Q: What does DFT-LDA give for Pb2TiMnO6 (space group P4/mmm) (-2.4% uniaxial strain along [110])?
A: The density of states N(E) averaged over approximately E_F ± 0.2 eV is 0.151 states/eV per atom, the spin polarization ratio near the Fermi energy is 79.96 %, the max. atomic spin moment m_s is 2.530 μB, the strain energy per atom is 5.830 meV atom⁻¹ and the uniaxial stress (+ tensile, − compressive) is -6.787 GPa.

Q: What does WC give for InScO3 (space group R3c)?
A: The effective mass of electrons is 0.39 mₑ.

Task: estimate the PBE+D3(BJ) result for WVS2Te2 (space group P3m1).
Answer: magnetic moment per atom 0.12 μ_B/atom

Task: estimate the DFT (PBEsol) result for Pb3S2Se (space group P-3m1) (remark: without LO-TO splitting).
Answer: ω_max(Γ) 228 cm⁻¹

Q: What does HSE06@PBE give for a sheet of InS?
A: The calculated direct gap E_g,dir is 2.494 eV.

Task: estimate the rev-vdW-DF2 result for TaVSe5 (space group Cmcm) (at 6 GPa).
Answer: density of states N(E) averaged over approximately E_F ± 0.4 eV 0.695 states/eV per atom

Q: What does DFT (PBE) give for Ta4BC (space group I422)?
A: The V/N is 13.4 Å³/atom.

Task: estimate the PBE+D3(BJ) result for NbSeTe (space group P-3m1) (on the lattice of MoSeTe).
Answer: density of states N(E) averaged over approximately E_F ± 0.2 eV 1.209 states/eV per atom

Task: estimate the PBE+D3(BJ) result for Cu3TeS3Cl (space group R3m).
Answer: harmonic mean of the directional hole effective masses 0.935 mₑ

Q: What does PBE+D3(BJ) give for Cd3SSe2 (space group Cm) (remark: doubtful: it includes the strain energy of another functional's geometry)?
A: The ΔH_f is -0.59 eV atom⁻¹.

Task: estimate the DFT (PBE) result for cinnabar-type CdTe (space group P3121) (+1.5% biaxial strain in the (0001) plane, other dimensions held) (remark: doubtful).
Answer: strain energy per atom 2.984 meV atom⁻¹

Q: What does MACE-MPA-0 (machine-learned potential) give for D022 NbGa3 (at 10 GPa)?
A: The lowest zone-centre optic mode frequency (negative when imaginary) is 107.6 cm⁻¹.